Computed values

[PBE] Fe2Co2PtNi in Amm2, #38, (001) biaxial strain, ε_∥ = +2%, ε_⊥ = 0: net magnetic moment = 1.71 μB per atom
[r²SCAN] Cu2Bi2Cr2O9 in P21/c, #14: net magnetic moment = 0.00 μB per atom
[r²SCAN] KMnAlF6 in Imma: net magnetic moment = 0.00 μB per atom
[PBEsol] MnNiO2 in P4/mmm, #123: net magnetic moment = 1.42 μB per atom
[SCAN] half-Heusler MnPdSb in F-43m, #216, AFM, alternating (111) planes: net magnetic moment = 0.00 μB per atom [observed: MnPdSb (C1b, F-43m): saturation moment per atom = 1.32 μB]
[mBJ] CdFeC2O6 in R-3, #148: net magnetic moment = 0.40 μB per atom
[LDA] FeNbAs2Cl2 in P-6m2: net magnetic moment = 0.00 μB per atom
[PBEsol] Li2FeO3 in Cmc21, -1% biaxial strain in the (100) plane: net magnetic moment = 0.00 μB per atom
[r²SCAN] Sr3CrMn2O9 in R3m: net magnetic moment = 0.13 μB per atom
[r²SCAN] VAsCl in P3m1, #156: net magnetic moment = 0.30 μB per atom
[PBE+U] Na4Eu2SnAs4 in Cc, #9: net magnetic moment = 0.64 μB per atom
[PBE+U] Pb3MnV2O9 in Cmcm, #63: net magnetic moment = 0.33 μB per atom
[r²SCAN] RbCr2Mn2O8 in C2/m, #12: net magnetic moment = 0.85 μB per atom
[vdW-DF-cx] VWSe4, freestanding sheet, strained +1% along both in-plane axes: net magnetic moment = 0.09 μB per atom
[PBE] Sn11VO24 in Pmm2: net magnetic moment = 0.01 μB per atom
[r²SCAN] Li2AgMnO3 in P42/mnm, #136: net magnetic moment = 0.51 μB per atom